DFT results

[DD-RSH-CAM] zinc-blende ZnS (F-43m), interstitial W: distance between W and its nearest neighbor S in the +3 charge state = 2.57 angstrom, distance between W and its nearest neighbor Zn in the +2 charge state = 2.56 angstrom, distance between W and its nearest neighbor Zn in the +1 charge state = 2.54 angstrom, distance between W and its nearest neighbor Zn in the 0 charge state = 2.53 angstrom, distance between W and its nearest neighbor S in the -1 charge state = 2.39 angstrom